Ga2AlNi3Fe3Ta3 [Imm2, orthorhombic] was studied in HSE (remark: doubtful: it includes the strain energy of another functional's geometry), where its mixing enthalpy with respect to F-43m TaFeNiAl and F-43m TaFeNiGa equals -0.353 meV/atom.